{"compound": "a-In–Ga–Zn–O with cation ratio In:Ga:Zn = 1:2:1", "system": "Ga atom (neighbours O at 1.90, 1.92, 2.06 and 2.12 Å; H at 1.60 Å; nearest metal Zn at 2.86 Å; 1.6 Å from the defect) at interstitial H (charge -1; as H on metal; nearest metals Ga at 1.6 Å, In at 2.1 Å, Zn at 2.9 Å, Zn at 3.4 Å and Zn at 3.4 Å)", "method": "HSE06 on r2SCAN geometries", "remark": "such values missed their lab check; a learned potential made the glass; usually not the lowest form at this charge; includes a lasting rearrangement of the glass", "⁷¹Ga quadrupolar coupling constant C_Q [MHz]": 22.5, "ηQ": 0.82}
{"compound": "antipolar Pbca phase of Hf0.5Zr0.5O2 with 12.5% Ce substitution on the cation sublattice", "system": "clamped to the polar phase's (111) plane at 0% biaxial strain, in its own lowest orientation, one quasi-random Hf14Zr14Ce4O64 cell", "method": "HSE06 on r2SCAN+rVV10 geometries", "remark": "not checked against measurements", "E_HOMO − E_HOMO(polar Pca2_1 film), anion-aligned [eV]": -0.10, "ΔE_CBM vs polar Pca21 film (anion alignment) [eV]": -0.01}
{"compound": "cleavage of the Si–Si bond in the Si cluster model Si(OH)3-Si(SiH3)3 by aqueous F⁻", "system": "3 further explicit waters, etchant at 1 mol/L, associative path", "method": "PBE0-D3(BJ)/SMD//B3LYP-D4", "remark": "this method missed its lab check; the change with temperature is unreliable", "log10 of the reaction rate per bond in 1/s from the Eyring equation at 80 °C with 1 M etchant": 4.0}
{"compound": "the aqueous oxidation of the Al-As bond of Al(OH)2(H2O)-AsH2 (a cluster model of AlAs) by Br2", "system": "3 further explicit waters, etchant at 1 mol/L, multistep oxidation", "method": "LC-ωPBE-D3(BJ)/SMD//B3LYP-D4", "remark": "this method missed its lab check; the change with temperature is unreliable; rough, as its top isn't a saddle; the metal has fewer neighbors than in many solids, so may react far more easily than its film; the metal may hold too few waters; ωB97M-V's barriers on metals are below measured ones", "log10 of the reaction rate per bond in 1/s from the Eyring equation at 80 °C with 1 M etchant": 10.9}
{"compound": "N-incorporated SiO2 on the polar surfaces of 4H-SiC", "system": "Si atom (bonded to 1 H at 1.48 Å and 3 C at 1.88 Å; bonded to the added H; 0.8 Å into the 4H-SiC from the interface at the Si face (0001) of 4H-SiC) at an O vacancy with added 2 H (charge +2; 1.3 Å into the amorphous SiO2 from the interface at the Si face (0001) of 4H-SiC) in a stack", "method": "HSE06 ΔSCF", "remark": "atoms' shifts narrowly missed their lab check; one small model of the interface; the frozen core made Si's shifts 12% too large in test molecules", "Si 2p binding energy shift with respect to the same atom without the defect [eV]": 0.37}
{"compound": "a-In–Ga–Zn–O with cation ratio In:Ga:Zn = 3:2:1", "system": "In atom (bonded to 6 O; 3.34 Å from the defect) at an O vacancy holding one H (charge -1; as H on metal; the missing O was bonded to 2 In and 1 Ga; nearest metals In at 1.9 Å, In at 2.1 Å, Ga at 2.4 Å, Ga at 3.3 Å and Ga at 3.4 Å)", "method": "HSE06 on r2SCAN geometries", "remark": "such values missed their lab check, which had only other elements; a learned potential made the glass; it may ionize in a larger cell; metals trap two of the electrons, and in HSE06 such forms are almost never as stable as charge +1", "¹¹⁵In nuclear quadrupole coupling constant (C_Q) [MHz]": -210}
{"compound": "cleavage of the Al–N bond by H3PO4 in water for the AlCl2(H2O)-NH2 cluster model of AlN", "system": "3 further explicit waters, etchant at 1 mol/L, a path on which the metal first binds the new group", "method": "r2SCAN-D4/SMD//B3LYP-D4", "remark": "this method missed its lab check; includes the metal's uptake of water; the metal may hold too few waters", "G(reactant complex) − G(separated reactants) at 25 °C [kJ/mol]": -28.3, "ΔG‡(TS1) vs. separated reactants (Al–O formation, 25 °C) [kJ/mol]": 9.0, "Gibbs free energy of the first intermediate (bond intact, new non-water ligand on the metal) relative to the separated reactants at 25 °C [kJ/mol]": -5.2, "free energy at 25 °C of the second activated complex (3 hydrogen transfers) relative to the sum of the individual reactant free energies [kJ/mol]": -8.6, "Gibbs free energy of the second intermediate (bond intact, new non-water ligand on the metal) relative to the separated reactants at 25 °C [kJ/mol]": -48.3, "Gibbs free energy of TS3 (Al-N bond cleavage and H transfer) relative to the separated reactants at 25 °C [kJ/mol]": 15.2}
{"compound": "Ti3SiC2", "space_group": "P63/mmc", "system": "Mo migration by the vacancy mechanism, on Si's site, paired with a vacancy of Si", "method": "DFT (r2SCAN)", "QTAIM charge of Mo in the ground-state configuration [e]": -0.61, "magnetic moment of Mo in the lowest-energy state [μ_B]": 0.03, "ΔV_rel (ground state) [Å^3]": 4.2, "shortest Mo–Ti interatomic distance in the most stable configuration [Å]": 2.63, "shortest Mo–Si interatomic distance in the most stable configuration [Å]": 2.70}
{"compound": "the reaction Si2H6* → 2 SiH3* on Si-terminated TaSi2(10-12) precovered with 7.9 Br per nm²", "system": "1.53 nm² cell", "method": "rev-vdW-DF2", "remark": "not checked against measurements; the surface itself rearranges; it may split as it lands; an adsorbed state may be short-lived; the layer has a lower arrangement that the search missed; may include a further rebuilding of the surface", "reaction energy at infinite separation of the adsorbed species [eV]": 1.38}
{"compound": "CH3CH2OH on the (111) surface of platinum", "method": "detailed balance with unit sticking on rev-vdW-DF2", "remark": "this method missed its lab check on binding energies", "log10 of the thermal desorption rate constant k_des in s⁻¹ at 200 °C": 9.6, "log10 of the thermal desorption rate constant k_des in s⁻¹ at 300 °C": 10.7, "log10 of the thermal desorption rate constant k_des in s⁻¹ at 400 °C": 11.4}
{"compound": "α-cristobalite SiO2(101) with 4.9 single silanols per nm²", "system": "reaction O-Co(C5H5)* + iPrOH → O-Co(OiPr)* + CpH (co-reactant's ligand exchange; following O-H* + CoCp2 → O-Co(C5H5)* + CpH; the grafted Co is bonded to one O and one OH of the surface), 1.63 nm² cell", "method": "ωB97M-V//r2SCAN+rVV10", "remark": "r2SCAN+rVV10 missed its lab check on barriers; a second program differs on some of this step's energies; the reference surface isn't in its lowest form; the reference surface relaxed to a lower form", "activation barrier relative to the adsorbed state [eV]": 1.24, "ΔE‡ measured from the infinitely separated reactants [eV]": 0.26, "reverse activation barrier with an intermediate as starting state [eV]": 0.76, "ΔE‡_overall, largest rise from any state to a subsequent one, desorption step included [eV]": 1.49}
{"compound": "TaC", "space_group": "Fm-3m, no. 225", "system": "interstitial iodine, I takes a site of C and pushes that atom out, under 1 bar of I2, if no compound forms", "method": "PBEsol on rescaled r2SCAN geometries", "remark": "not checked against measurements; the small cell strains the interstitial, raising its energy", "log10 of the iodine solubility (atoms per host atom) at 100 °C": -191.3, "log10 of the iodine solubility (atoms per host atom) at 400 °C": -108.1, "log10 of the iodine solubility (atoms per host atom) at 800 °C": -69.5}
{"compound": "zinc-blende AlAs", "system": "interstitial phosphorus, charge -1, no free-carrier scattering, 1e20 defects/cm³", "method": "HSE06 (partly with r2SCAN force constants) + T-matrix and Boltzmann transport", "remark": "the same calculation in r2SCAN missed its lab check on dopants that give free carriers; the defect's scattering is probably a little low; from a small supercell, whose images affect the defect strongly", "lattice thermal conductivity κL at room temperature for a boundary mean free path of 20 nm [W m⁻¹ K⁻¹]": 6.33, "lattice thermal conductivity κL at room temperature for a boundary mean free path of 100 nm [W m⁻¹ K⁻¹]": 12.0, "lattice thermal conductivity κL at room temperature for a boundary mean free path of 1000 nm [W m⁻¹ K⁻¹]": 19.4}
{"compound": "a-Ga-Zn-O (cation ratio Ga:Zn = 1:2)", "system": "Zn atom (bonded to 4 O; 3.67 Å from the defect) at an O vacancy holding one H (charge +1; as H on metal; the missing O was bonded to 1 Ga and 3 Zn; nearest metals Ga at 1.7 Å, Zn at 2.2 Å, Zn at 2.3 Å, Zn at 2.6 Å and Zn at 3.4 Å)", "method": "DFT (r2SCAN)", "remark": "such values missed their lab check; a learned potential made the glass", "⁶⁷Zn quadrupolar coupling constant C_Q [MHz]": -11.2, "ηQ": 0.40}
{"compound": "fluorinated monoclinic HfO2(001) surface with 7.6 bridging F atoms per nm²", "system": "F atom (bonded to B, and to Hf of the surface; one of 2 alike) of intact adsorbed BF3, coverage 0.95 per nm²", "method": "r2SCAN+rVV10", "remark": "one of several forms of this termination; the surface is metastable, as it has a lower form", "bonded F–B distance [Å]": 1.43, "F–Hf(surf) bond length [Å]": 2.30, "height above the topmost non-hydrogen atom of the adsorbate-free surface [Å]": 0.8}
{"compound": "A-type La2O3", "system": "aluminum at the lanthanum position neighboring a vacancy on the oxygen sublattice, charge +1, spin 1/2, on the O site with 6 La at a mean 2.73 Å, about Cs symmetry, nucleus: La with 6 O at 2.34 to 2.77 Å, 3.89 Å from the atom with the most spin, mean of 2 alike", "method": "hybrid DFT (HSE06)", "remark": "the isotropic part lacks core polarization", "eigenvalue of the ¹³⁹La hyperfine interaction tensor with the smallest absolute value [MHz]": 166, "intermediate-magnitude principal value of the ¹³⁹La hyperfine tensor [MHz]": 166, "principal ¹³⁹La hyperfine coupling of largest magnitude [MHz]": 238}